Simulation summary

Calculations on K2Ca(CO3)2 (space group R-3m) with r2SCAN+D3 yield a ΔEf of -2.2 eV per atom.
Calculations on Magnéli phase V5O9 (space group P-1) with r2SCAN+U yield a ΔEf of -2.5 eV per atom. As measured, it has a formation enthalpy of -3380.4 kJ/mol (298 K).